Simulation summary

[r²SCAN] rutile MgF2 (space group P42/mnm), (110) surface, 13.1 Å film: CBM depth below vacuum = 2.42 eV
[HSE] ScSe2, point defect Y_Sc in a sheet, 1 in 12: CBM depth below vacuum = 4.02 eV
[HSE] Pb3SeSn2Te4 (100) (space group Imm2), 8.9 Å film: CBM depth below vacuum = 3.72 eV
[HSE12] AsCa2GaGe (010) (space group P21/m), 4.1 Å film: CBM depth below vacuum = 2.10 eV